1. InGaZnO4 (amorphous, quench rate = 270 K/ps), O atom (neighbours Ga at 1.86 Å (which has 4 O), In at 2.08 Å (5 O), Zn at 2.24 Å (6 O), In at 2.30 Å (4 O); 3.53 Å from the defect) at an O vacancy holding one H (charge -1; as H on metal; the missing O was bonded to 2 In, 1 Ga and 1 Zn; nearest metals In at 1.9 Å, Ga at 1.9 Å, Zn at 2.0 Å, In at 2.7 Å and Ga at 3.6 Å): r2SCAN ΔSCF (remark: not checked against measurements; a learned potential made the glass; it may ionize in a larger cell; metals trap two of the electrons, and in HSE06 such forms are almost never as stable as charge +1; without the cell's charged background, about 0.2 eV higher per unit of positive charge) O 1s core-level binding energy shift relative to the O average in the defect-free film 0.04 eV
2. TiN(001)/m-HfO2(010)/TiN(001) stack with 7.5 extra O atoms per nm², O atom (bonded to 2 Ti at 1.93 to 2.14 Å and 2 Hf at 2.13 to 2.46 Å; 4.6 Å from the defect's centre; 1.9 Å into the monoclinic HfO2(010) from the electrode's outer plane) at an O vacancy (2.1 Å into the monoclinic HfO2(010) from the electrode's outer plane) in a stack: r2SCAN ΔSCF (remark: atoms' shifts narrowly missed their lab check; one small model of the interface; includes a wider rearrangement of the stack; the shift's zero is unsure by a few tenths of an eV) O 1s binding energy minus its mean over atoms 3 to 5.5 Å from the metal in monoclinic HfO2(010) without the defect -0.31 eV
3. α-cristobalite SiO2 (101) with silanol number αOH = 4.9 nm⁻² (single silanols), O atom (in C5H14InO; bonded to H, C and In; accepting an H bond from O, donating an H bond to O) of reacted InMe2(OiPr) (turned into C5H14InO (with H from the slab, on O)), coverage 0.61 per nm²: PBEsol ΔSCF on r2SCAN+rVV10 geometries (remark: not checked against measurements; other products may be lower) core-level O 1s binding-energy shift (relative to O bonded to C and In in gaseous InMe2(OiPr)) 2.96 eV
4. monoclinic HfO2 (P21/c), Pd on Hf's site, charge -2, atom: O with 3 Hf at 2.03 to 2.15 Å, 3.1 Å from the defect: HSE06 ΔSCF on r2SCAN geometries (remark: such values missed their lab check) ΔEB(O 1s) relative to the same site in the perfect lattice -1.25 eV, O 1s core-level binding energy shift relative to the average over O sites in the perfect crystal -0.99 eV